Computed values

HSE06 hybrid DFT predicts that the (010) surface of CsAsH2 in Cm (5.9 Å film) has a vertical distance between the film's topmost and bottommost nuclei of 4.713 Å and a closest atom–atom distance of 1.520 Å. r2SCAN meta-GGA predicts that CaZnPH(11-20) in R-3m (thickness t = 8.0 Å) has a vertical distance between the film's topmost and bottommost nuclei of 6.192 Å and a closest atom–atom distance of 1.652 Å. r2SCAN meta-GGA predicts that Ag4Cu3(1 0 0) in I4mm (thickness t = 5.6 Å) (remark: doubtful: the cells may differ in a second way, such as a distortion that only some of them made, so their differences needn't come from the stated change) has a vertical distance between the film's topmost and bottommost nuclei of 5.431 Å. HSE06 hybrid DFT gives CsHS2O7(0 0 1) in P-1 (thickness t = 8.6 Å) a vertical distance between the film's topmost and bottommost nuclei of 7.970 Å and a closest atom–atom distance of 1.019 Å. HSE06 hybrid DFT predicts that the (100) surface of KHI2 in I4/mcm (7.9 Å film) has a vertical distance between the film's topmost and bottommost nuclei of 6.944 Å and a closest atom–atom distance of 1.677 Å. HSE06 hybrid DFT gives CsH2N(0 1 0) in P21/m (thickness t = 10.4 Å) a vertical distance between the film's topmost and bottommost nuclei of 10.39 Å and a closest atom–atom distance of 1.022 Å. HSE06 hybrid DFT predicts that the (010) surface of SrMgH4 in Cmc21 (13.3 Å film) has a vertical distance between the film's topmost and bottommost nuclei of 12.11 Å and a closest atom–atom distance of 1.861 Å. DFT (PBEsol) predicts that fluorite-type NpH2(1 1 1) (thickness t = 14.8 Å) (remark: not the ground state) has a vertical distance between the film's topmost and bottommost nuclei of 13.62 Å and a closest atom–atom distance of 2.179 Å. r2SCAN meta-GGA predicts that Pd2NiAu(1 1 0) in P4/mmm (thickness t = 3.9 Å) (remark: doubtful: the run may have ended in a false, metastable or unconverged electronic or spin state) has a vertical distance between the film's topmost and bottommost nuclei of 2.043 Å and a closest atom–atom distance of 2.460 Å. HSE06 hybrid DFT predicts that CsPb2F5(1 0 0) in I4/mmm (thickness t = 11.8 Å) (remark: doubtful: the cell's symmetry or starting geometry may have kept it from a lower structure) has a vertical distance between the film's topmost and bottommost nuclei of 10.43 Å and a closest atom–atom distance of 2.199 Å. HSE06 hybrid DFT gives BeH2(1 1 0) in I-42d (thickness t = 11.1 Å) a vertical distance between the film's topmost and bottommost nuclei of 10.67 Å and a closest atom–atom distance of 1.345 Å. HSE06 hybrid DFT predicts that the (10-11) surface of Ba2SeH2 in P-3m1 (10.4 Å film) has a vertical distance between the film's topmost and bottommost nuclei of 9.486 Å and a closest atom–atom distance of 2.453 Å. HSE06 hybrid DFT predicts that Cs2PdH4(1 0 0) in P42/mnm (thickness t = 9.2 Å) has a vertical distance between the film's topmost and bottommost nuclei of 8.084 Å and a closest atom–atom distance of 1.633 Å. r2SCAN meta-GGA gives Rb2CdSbH(0 1 0) in P21/m (thickness t = 4.7 Å) a vertical distance between the film's topmost and bottommost nuclei of 4.141 Å and a closest atom–atom distance of 1.743 Å. HSE06 hybrid DFT predicts that FrRb4H5(1 0 0) in Immm (thickness t = 6.4 Å) has a vertical distance between the film's topmost and bottommost nuclei of 4.520 Å and a closest atom–atom distance of 2.881 Å. DFT (PBEsol) predicts that EuH2(0 0 1) in Pnma (thickness t = 3.5 Å) has a vertical distance between the film's topmost and bottommost nuclei of 2.205 Å and a closest atom–atom distance of 2.298 Å. r2SCAN meta-GGA predicts that CaH2PbO2Br2(0 1 0) in Cm (thickness t = 5.8 Å) has a vertical distance between the film's topmost and bottommost nuclei of 7.486 Å and a closest atom–atom distance of 0.961 Å. HSE06 hybrid DFT predicts that the (110) surface of CsKPdH2 in I4mm (9.0 Å film) has a vertical distance between the film's topmost and bottommost nuclei of 6.814 Å and a closest atom–atom distance of 1.684 Å. r2SCAN meta-GGA gives the (110) surface of Mn2Au3Al in P4mm (7.1 Å film) (remark: doubtful: the cells may differ in a second way, such as a distortion that only some of them made, so their differences needn't come from the stated change) a vertical distance between the film's topmost and bottommost nuclei of 5.090 Å and a closest atom–atom distance of 2.632 Å. HSE06 hybrid DFT predicts that the (101) surface of NaAlH4 in I41/a (9.0 Å film) has a vertical distance between the film's topmost and bottommost nuclei of 8.097 Å and a closest atom–atom distance of 1.618 Å. HSE06 hybrid DFT predicts that CsK4H5(1 1 0) in C2/m (thickness t = 11.5 Å) has a vertical distance between the film's topmost and bottommost nuclei of 10.57 Å and a closest atom–atom distance of 2.439 Å. DFT (PBEsol) gives hexagonal TbH3O3(0001) (thickness t = 8.8 Å) a vertical distance between the film's topmost and bottommost nuclei of 8.401 Å and a closest atom–atom distance of 0.973 Å. HSE06 hybrid DFT predicts that K2HSBr(0 1 0) in P21/m (thickness t = 7.2 Å) has a vertical distance between the film's topmost and bottommost nuclei of 5.662 Å and a closest atom–atom distance of 1.345 Å. DFT (PBEsol) gives Eu2RuH6(1 1 0) in Fm-3m (thickness t = 7.8 Å) a vertical distance between the film's topmost and bottommost nuclei of 7.365 Å and a closest atom–atom distance of 1.703 Å.